When the reaction O-H* + Al(iBu)3 → O-Al(iBu)2* + isobutane (first ligand exchange) on α-cristobalite SiO2(101) surface with 4.9 single silanol groups/nm² (cell area 1.63 nm²) is calculated with RPBE//r²SCAN+rVV10 (remark: r2SCAN+rVV10 missed its lab check on barriers), the activation energy Ea measured from the adsorbed state is 0.41 eV, the transition-state energy relative to the separated reactants is 0.73 eV, the reverse activation energy relative to the adsorbed products is 2.11 eV and the overall barrier Eb (biggest climb from any state to a downstream state, up to and including desorption) is 0.73 eV. We ran r²SCAN+rVV10 on the reaction InCl3(g) → InCl2* + Cl* (dissociative adsorption; InCl2 goes to the Ge rest atom and Cl to the Ge adatom) at an adatom and the nearest rest atom (bare Ge and bare Ge) on clean Ge(111)-(2×2) adatom reconstruction (1.66 nm² supercell) (remark: this method missed its lab check on barriers; the saddle may be that of another motion) and found that its Ea from the adsorbed state is 0.36 eV, its transition-state energy relative to the separated reactants is -1.72 eV and its reverse activation energy is 0.01 eV. We ran rev-vdW-DF2//r²SCAN+rVV10 on the reaction N-H* + ZrCp(NMe2)3 → N-Zr(NMe2)3* + CpH (first ligand exchange) on β-Si3N4(0001) surface with 6.0 NH2/nm² and 6.0 NH/nm² (cell area 1.50 nm²) (remark: r2SCAN+rVV10 missed its lab check on barriers; a higher saddle may lie on the way) and found that its activation energy Ea measured from the adsorbed state is 2.00 eV, its transition-state energy relative to the separated reactants is 1.31 eV, its reverse activation energy relative to the adsorbed products is 0.90 eV and its overall barrier Eb (biggest climb from any state to a downstream state, up to and including desorption) is 2.00 eV.